formula; space group; functional; wavenumber of the lowest-lying optical phonon at the Brillouin zone centre (negative if imaginary) [cm-1]
SnPd2Mg; Fm-3m; PBEsol+D3(BJ)-ATM; 110.4